r2SCAN+rVV10 run on α-cristobalite SiO2(101) surface with 4.9 single silanol groups per nm², surface O atom (bonded to H and Si, and to Hf of the adsorbate; level with the adsorbate-free surface's top heavy atom) beside the adsorbed product of the step O-Hf(OMe)3* → O-HfH(OMe)2* + H2C=O (earlier: Hf(OMe)4 monomer binds at O-H and loses OMe as MeOH), at a coverage of 0.61/nm² (remark: the product may have lower forms) finished: d(O–H) = 0.97 Å, d(O–Si) = 1.67 Å, length of the O-Hf bond to the adsorbed species = 2.33 Å